Simulation summary

An In atom (bonded to 6 O; 3.82 Å from the defect) at interstitial H (charge -1; as H on metal; nearest metals Zn at 1.8 Å, In at 1.8 Å, Zn at 3.0 Å, Ga at 3.0 Å and In at 3.0 Å) in amorphous In-Ga-Zn oxide (In:Ga:Zn = 2:1:2) was studied in r²SCAN (remark: not checked against measurements; a learned potential made the glass; usually not the lowest form at this charge; includes a lasting rearrangement of the glass; without the cell's charged background, about 0.2 eV higher per unit of positive charge; with the core hole its sign may differ), where its initial-state In 1s binding-energy shift (relative to its element's mean in the defect-free film) equals 0.33 eV and its initial-state In 1s binding-energy shift (relative to the same atom without the defect) equals -0.14 eV. Within r²SCAN, an In atom (bonded to 5 O; to 6 O without the defect; 3.19 Å from the defect) at an O vacancy holding two H (charge +2; as one H on metal and a hydroxyl; the missing O was bonded to 4 In; nearest metals In at 2.0 Å, In at 2.1 Å, In at 2.4 Å, In at 2.6 Å and In at 3.5 Å) in a-InZnO (In:Zn = 1:1) (remark: not checked against measurements; a learned potential made the glass; without the cell's charged background, about 0.2 eV higher per unit of positive charge; with the core hole its sign may differ) is found to have an initial-state In 1s binding-energy shift (relative to its element's mean in the defect-free film) of 0.27 eV and an initial-state In 1s binding-energy shift (relative to the same atom without the defect) of 0.24 eV. An In atom (bonded to 4 O; 2.56 Å from the defect) at interstitial H (charge -1; as a hydroxyl; nearest metals Zn at 2.3 Å, In at 2.6 Å, In at 2.7 Å, In at 2.8 Å and Ga at 2.9 Å) in amorphous InGaZnO4 of low density (4.75 g/cm³) was studied in r²SCAN (remark: not checked against measurements; a learned potential made the glass; metals trap two of the electrons, and in HSE06 such forms are almost never as stable as charge +1; includes a lasting rearrangement of the glass; without the cell's charged background, about 0.2 eV higher per unit of positive charge; with the core hole its sign may differ), where its initial-state In 1s binding-energy shift (relative to its element's mean in the defect-free film) equals 0.21 eV and its initial-state In 1s binding-energy shift (relative to the same atom without the defect) equals -0.02 eV. Within r²SCAN, an In atom (bonded to 6 O; 2.60 Å from the defect) at interstitial H (charge -1; as a hydroxyl; nearest metals In at 2.5 Å, In at 2.6 Å, In at 2.6 Å, In at 2.7 Å and Zn at 3.4 Å) in amorphous oxide with a metal composition of In:Ga:Zn = 5:1:3 (remark: not checked against measurements; a learned potential made the glass; it may ionize in a larger cell; metals trap two of the electrons, and in HSE06 such forms are almost never as stable as charge +1; includes a lasting rearrangement of the glass; without the cell's charged background, about 0.2 eV higher per unit of positive charge; with the core hole its sign may differ) is found to have an initial-state In 1s binding-energy shift (relative to its element's mean in the defect-free film) of 0.18 eV and an initial-state In 1s binding-energy shift (relative to the same atom without the defect) of 0.26 eV. Within r²SCAN, an In atom (bonded to 5 O; 2.55 Å from the defect) at interstitial H (charge -1; as a hydroxyl; nearest metals In at 2.6 Å, In at 2.7 Å, In at 2.8 Å, In at 2.8 Å and Zn at 3.1 Å) in amorphous oxide with a metal composition of In:Ga:Zn = 4:2:3 (remark: not checked against measurements; a learned potential made the glass; it may ionize in a larger cell; metals trap two of the electrons, and in HSE06 such forms are almost never as stable as charge +1; includes a lasting rearrangement of the glass; without the cell's charged background, about 0.2 eV higher per unit of positive charge; with the core hole its sign may differ) is found to have an initial-state In 1s binding-energy shift (relative to its element's mean in the defect-free film) of 0.10 eV and an initial-state In 1s binding-energy shift (relative to the same atom without the defect) of -0.11 eV. Within r²SCAN, an In atom (bonded to 6 O; 3.72 Å from the defect) at interstitial H (charge +1; as a hydroxyl; nearest metals In at 2.6 Å, In at 2.6 Å, Ga at 2.7 Å, In at 3.1 Å and Zn at 3.2 Å) in amorphous oxide with a metal composition of In:Ga:Zn = 10:1:1 (remark: not checked against measurements; a learned potential made the glass; without the cell's charged background, about 0.2 eV higher per unit of positive charge; with the core hole its sign may differ) is found to have an initial-state In 1s binding-energy shift (relative to its element's mean in the defect-free film) of -0.15 eV and an initial-state In 1s binding-energy shift (relative to the same atom without the defect) of -0.01 eV. An In atom (bonded to 6 O; 3.42 Å from the defect) at an O vacancy holding one H (charge -1; as H on metal; the missing O was bonded to 2 In and 1 Ga; nearest metals Ga at 1.9 Å, In at 2.2 Å, In at 2.5 Å, In at 3.5 Å and In at 3.7 Å) in amorphous oxide with a metal composition of In:Ga:Zn = 3:1:1 was studied in r²SCAN (remark: not checked against measurements; a learned potential made the glass; it may ionize in a larger cell; metals trap two of the electrons, and in HSE06 such forms are almost never as stable as charge +1; without the cell's charged background, about 0.2 eV higher per unit of positive charge; with the core hole its sign may differ), where its initial-state In 1s binding-energy shift (relative to its element's mean in the defect-free film) equals -0.07 eV and its initial-state In 1s binding-energy shift (relative to the same atom without the defect) equals -0.24 eV. Within r²SCAN, an In atom (bonded to 5 O; 3.90 Å from the defect) at an O vacancy holding two H (charge +2; as one H on metal and a hydroxyl; the missing O was bonded to 4 In; nearest metals In at 2.0 Å, In at 2.3 Å, In at 2.4 Å, In at 3.0 Å and In at 3.7 Å) in amorphous In2O3 (remark: not checked against measurements; a learned potential made the glass; without the cell's charged background, about 0.2 eV higher per unit of positive charge; with the core hole its sign may differ) is found to have an initial-state In 1s binding-energy shift (relative to its element's mean in the defect-free film) of 0.13 eV and an initial-state In 1s binding-energy shift (relative to the same atom without the defect) of 0.05 eV. An In atom (bonded to 5 O; 3.48 Å from the defect) at an O vacancy holding one H (charge -1; as H on metal; the missing O was bonded to 2 In and 2 Ga; nearest metals Ga at 2.0 Å, In at 2.2 Å, In at 2.4 Å, Ga at 2.5 Å and Ga at 3.3 Å) in a-InGaO (In:Ga = 3:1) was studied in r²SCAN (remark: not checked against measurements; a learned potential made the glass; it may ionize in a larger cell; metals trap two of the electrons, and in HSE06 such forms are almost never as stable as charge +1; includes a lasting rearrangement of the glass; without the cell's charged background, about 0.2 eV higher per unit of positive charge; with the core hole its sign may differ), where its initial-state In 1s binding-energy shift (relative to its element's mean in the defect-free film) equals -0.08 eV and its initial-state In 1s binding-energy shift (relative to the same atom without the defect) equals 0.01 eV. An In atom (bonded to 5 O; 3.13 Å from the defect) at interstitial H (charge +1; as a hydroxyl; nearest metals In at 2.4 Å, In at 2.6 Å, In at 2.7 Å, Zn at 2.7 Å and In at 3.1 Å) in amorphous In-Ga-Zn oxide (In:Ga:Zn = 4:1:1) was studied in r²SCAN (remark: not checked against measurements; a learned potential made the glass; without the cell's charged background, about 0.2 eV higher per unit of positive charge; with the core hole its sign may differ), where its initial-state In 1s binding-energy shift (relative to its element's mean in the defect-free film) equals 0.20 eV and its initial-state In 1s binding-energy shift (relative to the same atom without the defect) equals 0.07 eV. Within r²SCAN, an In atom (bonded to 5 O; 2.72 Å from the defect) at an O vacancy (charge +2; the missing O was bonded to 3 In; nearest metals In at 2.3 Å, In at 2.5 Å, In at 2.7 Å, Ga at 3.3 Å and Ga at 3.9 Å) in amorphous oxide with a metal composition of In:Ga:Zn = 1:2:1 (remark: not checked against measurements; a learned potential made the glass; without the cell's charged background, about 0.2 eV higher per unit of positive charge; with the core hole its sign may differ) is found to have an initial-state In 1s binding-energy shift (relative to its element's mean in the defect-free film) of 0.51 eV and an initial-state In 1s binding-energy shift (relative to the same atom without the defect) of 0.58 eV. An In atom (with a share of the trapped electrons; neighbours O at 2.13, 2.25, 2.28 and 2.32 Å; nearest metal Zn at 2.62 Å; 4.24 Å from the defect) at interstitial H (charge -1; as a hydroxyl; nearest metals Zn at 2.5 Å, Zn at 2.5 Å, Zn at 2.6 Å, Zn at 2.6 Å and In at 2.7 Å) in amorphous In-Zn oxide (In:Zn = 1:2) was studied in r²SCAN (remark: not checked against measurements; a learned potential made the glass; it may ionize in a larger cell; metals trap two of the electrons, and in HSE06 such forms are almost never as stable as charge +1; without the cell's charged background, about 0.2 eV higher per unit of positive charge; with the core hole its sign may differ), where its initial-state In 1s binding-energy shift (relative to its element's mean in the defect-free film) equals 0.24 eV and its initial-state In 1s binding-energy shift (relative to the same atom without the defect) equals -0.01 eV.